Calculated properties

1. one absorbed water molecule (undissociated or split into a hydroxyl pair) in amorphous InGaZnO₄ at a reduced mass density of 4.75 g/cm³, charge 0, as two hydroxyls, with O bonded to Ga at 1.84 Å, In at 2.45 Å, and O bonded to Zn at 1.92 Å, In at 2.25 Å: r2SCAN (remark: a learned potential made the glass) highest harmonic frequency from a partial Hessian of the defect atoms only 3829 cm^-1, average partial charge of that oxygen from Bader analysis -1.26 e